We ran r²SCAN+D3(BJ) on tricarbon disulfide (C3S2) (No. 64) (external pressure of 1 GPa) and found that its lowest ω_opt(Γ) (< 0 if imaginary) is 34.21 cm⁻¹. We ran r2SCAN on Al4P2BiSb (P-4m2) and found that its lowest ω_opt(Γ) (< 0 if imaginary) is 53.60 cm⁻¹. When sodium tetraiodoindate (NaInI4) (No. 82) is calculated with HISS+SOC, the calculated VBM–CBM gap is 3.83 eV. When GaInO3 (No. 161) (-0.75% equibiaxial strain in (0001)) is calculated with PBE0, the calculated direct band gap is 4.279 eV. In the lab, unstrained GaInO3 (β-Ga2O3 type, C2/m) shows a band gap of 3.3 eV (approximate). We ran WC on CdMg4O6Zn (No. 164) and found that its CBM effective mass is 0.37 m_e. We ran HSE06+D3(BJ) on B2F8Ta (No. 12) (in the unit cell of VB2F8) and found that its density of states within about 0.4 eV of the Fermi energy is 0.218 states/eV per atom. We ran rev-vdW-DF2 on AlPS4 (P222) and found that its calculated direct band gap is 2.533 eV. We ran PET-MAD-S 1.6 (machine-learned potential) on ordered CuInS0.5Te1.5 (No. 5) and found that its bulk modulus B0 is 52 GPa. When Cl4Ir4OS3 (No. 156) is calculated with r²SCAN+rVV10, the lowest ω_opt(Γ) (< 0 if imaginary) is 101.7 cm⁻¹. When POFCl2 (P21/c) (at 6 GPa) is calculated with rVV10, the cell volume per atom is 16.5 Å³/atom. When H2ILu (No. 166) is calculated with LDA, the cell volume per atom is 15.6 Å³/atom. We ran HSE06 on AsBInN (No. 160) and found that its density of states within about 0.2 eV of the Fermi energy is 0.145 states/eV per atom.